Simulation summary

YAgBi₂ [P4/nmm, no. 129] by r²SCAN+rVV10 → Y 4d PDOS per atom integrated over occupied states 2.1, occupied Y 4d band centre relative to E_F -2.41 eV, Ag 4d PDOS per atom integrated over occupied states 9.8, occupied Ag 4d band centre relative to E_F -4.98 eV, Bi 6s PDOS per atom integrated over occupied states 1.7, occupied Bi 6s band centre relative to E_F -11.13 eV
CaAgZnGa₂ [I4̄m2, no. 119] by DFT-r2SCAN → Ga 4p PDOS per atom integrated over occupied states 3.0, occupied Ga 4p band centre relative to E_F -2.53 eV
Rb2In2(Te4O10)(TeO3)2 [P-1] by DFT-r2SCAN → Rb 4p PDOS per atom integrated over occupied states 6.0, rubidium 4p band centre (filled states only, valence band top at zero) -8.56 eV, In 5s PDOS per atom integrated over occupied states 0.5, indium 5s band centre (filled states only, valence band top at zero) -5.24 eV, In 5p PDOS per atom integrated over occupied states 0.7, indium 5p band centre (filled states only, valence band top at zero) -3.73 eV
CuPdF₄ [Pnc2, no. 30] by r²SCAN+U → Cu 3d PDOS per atom integrated over occupied states 9.1, copper 3d band centre (filled states only, valence band top at zero) -3.73 eV, Pd 4d PDOS per atom integrated over occupied states 8.3, palladium 4d band centre (filled states only, valence band top at zero) -1.87 eV, F 2p PDOS per atom integrated over occupied states 5.7, fluorine 2p band centre (filled states only, valence band top at zero) -4.13 eV
NiAu₂Sn₂ [I4₁/amd, no. 141] by DFT-r2SCAN → Ni 3d PDOS per atom integrated over occupied states 9.0, occupied Ni 3d band centre relative to E_F -1.91 eV, Au 5d PDOS per atom integrated over occupied states 9.7, occupied Au 5d band centre relative to E_F -4.86 eV, Sn 5s PDOS per atom integrated over occupied states 1.6, occupied Sn 5s band centre relative to E_F -7.43 eV
KAgP2O6 [P21/c] by DFT-r2SCAN → O 2p PDOS per atom integrated over occupied states 5.0, oxygen 2p band centre (filled states only, valence band top at zero) -4.03 eV
Pd₈Ge₂Se [C2/m, no. 12] by DFT-r2SCAN → Pd 4d PDOS per atom integrated over occupied states 9.3, occupied Pd 4d band centre relative to E_F -2.94 eV, Ge 4s PDOS per atom integrated over occupied states 1.4, occupied Ge 4s band centre relative to E_F -9.71 eV, Ge 4p PDOS per atom integrated over occupied states 2.7, occupied Ge 4p band centre relative to E_F -4.48 eV
Ti₃ZnC [C2/m, no. 12] by DFT-r2SCAN → Ti 3d PDOS per atom integrated over occupied states 2.9, occupied Ti 3d band centre relative to E_F -1.65 eV, Zn 3d PDOS per atom integrated over occupied states 9.9, occupied Zn 3d band centre relative to E_F -7.09 eV, C 2p PDOS per atom integrated over occupied states 3.4, occupied C 2p band centre relative to E_F -3.44 eV
C₈H₁₆N₂O₂S₂ [P2₁/c, no. 14] by r²SCAN+rVV10 → C 2p PDOS per atom integrated over occupied states 2.7, carbon 2p band centre (filled states only, valence band top at zero) -5.50 eV, H 1s PDOS per atom integrated over occupied states 0.6, hydrogen 1s band centre (filled states only, valence band top at zero) -5.72 eV, O 2p PDOS per atom integrated over occupied states 4.8, oxygen 2p band centre (filled states only, valence band top at zero) -4.48 eV
Hf₄ZnIn₂ [Cmmm, no. 65] by DFT-r2SCAN → In 5p PDOS per atom integrated over occupied states 2.1, occupied In 5p band centre relative to E_F -3.09 eV
CaPb₂As₂ [R3̄m, no. 166] by r²SCAN+rVV10 → Pb 6s PDOS per atom integrated over occupied states 1.8, occupied Pb 6s band centre relative to E_F -8.70 eV, Pb 6p PDOS per atom integrated over occupied states 2.0, As 4s PDOS per atom integrated over occupied states 1.7, occupied As 4s band centre relative to E_F -11.12 eV, As 4p PDOS per atom integrated over occupied states 4.1
Sr₂La₄Mg₂RuO₁₂ [P4/nmm, no. 129] by DFT-r2SCAN → La 5d PDOS per atom integrated over occupied states 1.2, occupied La 5d band centre relative to E_F -3.07 eV, La 4f PDOS per atom integrated over occupied states 0.2, occupied La 4f band centre relative to E_F -2.29 eV, Ru 4d PDOS per atom integrated over occupied states 5.9, occupied Ru 4d band centre relative to E_F -4.00 eV
RuIr₅ [P4/mmm, no. 123] by DFT-r2SCAN → Ru 4d PDOS per atom integrated over occupied states 7.1, occupied Ru 4d band centre relative to E_F -3.34 eV, Ir 5d PDOS per atom integrated over occupied states 7.8, occupied Ir 5d band centre relative to E_F -3.97 eV
Ba3Au2Zn3 [Cmcm] by DFT-r2SCAN → Ba 5p PDOS per atom integrated over occupied states 6.0, occupied Ba 5p band centre relative to E_F -14.16 eV, Au 5d PDOS per atom integrated over occupied states 9.8, occupied Au 5d band centre relative to E_F -4.75 eV, Zn 3d PDOS per atom integrated over occupied states 10, occupied Zn 3d band centre relative to E_F -7.52 eV
Rb₂PaTe₃O₁₂ [R3̄m, no. 166] by DFT-r2SCAN → Rb 4p PDOS per atom integrated over occupied states 6.0, occupied Rb 4p band centre relative to E_F -11.52 eV, Pa 6d PDOS per atom integrated over occupied states 1.6, occupied Pa 6d band centre relative to E_F -5.50 eV, Pa 5f PDOS per atom integrated over occupied states 1.5, occupied Pa 5f band centre relative to E_F -4.10 eV
HfPdAu₆ [C2/m, no. 12] by DFT-r2SCAN → Hf 5d PDOS per atom integrated over occupied states 3.0, occupied Hf 5d band centre relative to E_F -3.57 eV, Pd 4d PDOS per atom integrated over occupied states 9.5, occupied Pd 4d band centre relative to E_F -2.15 eV, Au 5d PDOS per atom integrated over occupied states 9.7, occupied Au 5d band centre relative to E_F -4.75 eV
YIrH₃ [Cmcm, no. 63] by DFT-r2SCAN → Y 4d PDOS per atom integrated over occupied states 2.0, occupied Y 4d band centre relative to E_F -4.29 eV, Ir 5d PDOS per atom integrated over occupied states 8.0, occupied Ir 5d band centre relative to E_F -3.54 eV, H 1s PDOS per atom integrated over occupied states 1.1, occupied H 1s band centre relative to E_F -6.68 eV
ZrNi2P2 [I4/mmm] by DFT-r2SCAN → Zr 4d PDOS per atom integrated over occupied states 3.3, occupied Zr 4d band centre relative to E_F -3.58 eV, Ni 3d PDOS per atom integrated over occupied states 8.9, occupied Ni 3d band centre relative to E_F -3.10 eV, P 3p PDOS per atom integrated over occupied states 3.7, occupied P 3p band centre relative to E_F -6.28 eV
Hf2Pd2Cu2InGa [P-4m2] by DFT-r2SCAN → Ga 4p PDOS per atom integrated over occupied states 2.7, occupied Ga 4p band centre relative to E_F -3.25 eV
Mn₃PtTe₈ [R3̄m, no. 166] by r²SCAN+rVV10 → Mn 3d PDOS per atom integrated over occupied states 5.5, occupied Mn 3d band centre relative to E_F -3.45 eV, Pt 5d PDOS per atom integrated over occupied states 8.9, occupied Pt 5d band centre relative to E_F -4.23 eV, Te 5s PDOS per atom integrated over occupied states 1.9, occupied Te 5s band centre relative to E_F -11.44 eV
Y₂CoSe [Cmcm, no. 63] by DFT-r2SCAN → Y 4d PDOS per atom integrated over occupied states 2.1, occupied Y 4d band centre relative to E_F -2.57 eV, Co 3d PDOS per atom integrated over occupied states 7.8, occupied Co 3d band centre relative to E_F -2.25 eV, Se 4p PDOS per atom integrated over occupied states 4.6, occupied Se 4p band centre relative to E_F -4.99 eV
LaCoNi₂ [R3m, no. 160] by DFT-r2SCAN → Ni 3d PDOS per atom integrated over occupied states 8.8, occupied Ni 3d band centre relative to E_F -2.06 eV
MgNi₄Sn₅ [C2/m, no. 12] by DFT-r2SCAN → Ni 3d PDOS per atom integrated over occupied states 9.0, occupied Ni 3d band centre relative to E_F -2.22 eV, Sn 5s PDOS per atom integrated over occupied states 1.5, occupied Sn 5s band centre relative to E_F -8.20 eV, Sn 5p PDOS per atom integrated over occupied states 2.9, occupied Sn 5p band centre relative to E_F -4.19 eV
Cs₃Hg₂CdBr₉ [P3̄m1, no. 164] by r²SCAN+rVV10 → Cs 5p PDOS per atom integrated over occupied states 6.0, occupied Cs 5p band centre relative to E_F -6.96 eV, Hg 5d PDOS per atom integrated over occupied states 10, occupied Hg 5d band centre relative to E_F -6.00 eV, Cd 4d PDOS per atom integrated over occupied states 10, occupied Cd 4d band centre relative to E_F -7.72 eV
La₂Pd₃AgGa₄ [P4̄m2, no. 115] by DFT-r2SCAN → La 5d PDOS per atom integrated over occupied states 2.0, occupied La 5d band centre relative to E_F -2.32 eV, La 4f PDOS per atom integrated over occupied states 0.2, occupied La 4f band centre relative to E_F -1.71 eV, Pd 4d PDOS per atom integrated over occupied states 9.2, occupied Pd 4d band centre relative to E_F -3.37 eV
C₉H₁₆CuN₂O₇ [P1̄, no. 2] by r²SCAN+rVV10 → C 2p PDOS per atom integrated over occupied states 2.6, carbon 2p band centre (filled states only, valence band top at zero) -5.51 eV, O 2p PDOS per atom integrated over occupied states 4.9, oxygen 2p band centre (filled states only, valence band top at zero) -4.04 eV
Mn₁₀Ge₃Si₃ [P6̄2m, no. 189] by DFT-r2SCAN → Si 3p PDOS per atom integrated over occupied states 3.2, occupied Si 3p band centre relative to E_F -4.17 eV
SrAg₂GaGe [I4mm, no. 107] by DFT-r2SCAN → Ge 4s PDOS per atom integrated over occupied states 1.5, occupied Ge 4s band centre relative to E_F -8.50 eV, Ge 4p PDOS per atom integrated over occupied states 3.5, occupied Ge 4p band centre relative to E_F -2.44 eV
Ca₅SnS₆ [C2/m, no. 12] by DFT-r2SCAN → Sn 5s PDOS per atom integrated over occupied states 1.9, tin 5s band centre (filled states only, valence band top at zero) -4.84 eV, Sn 5p PDOS per atom integrated over occupied states 1.6, S 3p PDOS per atom integrated over occupied states 5.3, sulfur 3p band centre (filled states only, valence band top at zero) -2.32 eV
V(OH)Cl [R3m] by r²SCAN+U+rVV10 → Cl 3p PDOS per atom integrated over occupied states 5.5, chlorine 3p band centre (filled states only, valence band top at zero) -4.62 eV
GaCrF5 [C2/c] by r²SCAN+U → F 2p PDOS per atom integrated over occupied states 5.6, fluorine 2p band centre (filled states only, valence band top at zero) -5.84 eV
Tl₂DyInI₆ [R3, no. 146] by r²SCAN+rVV10 → In 5p PDOS per atom integrated over occupied states 1.0, I 5p PDOS per atom integrated over occupied states 5.3, iodine 5p band centre (filled states only, valence band top at zero) -2.07 eV